When the point defect Mn_{Co} in B20 cobalt monosilicide (on 1 of 16 sublattice sites) is calculated with PBE, the lattice constant a is 4.438 Å, the mean distance from the doped site to its 13 nearest neighbours is 2.545 Å and the change in volume per atom is 0.538 %.
We ran r2SCAN+SOC on a 2D sheet of TlGaTeS (R3m, #160) (1L) (remark: doubtful: it includes the strain energy of another functional's geometry) and found that its formation energy is -0.28 eV/atom.
We ran LDA on a 2D sheet of NbW2S6 (Cm, #8) (1L) (remark: doubtful: it includes the strain energy of another functional's geometry) and found that its formation energy is -1.11 eV/atom.
When a 2D sheet of GaS (gallium(II) sulfide) (R-3m, #166) (3-layer) is calculated with PET-MAD-S 1.6+D3(BJ) (machine-learned potential), the cleavage energy is 0.35 J/m2.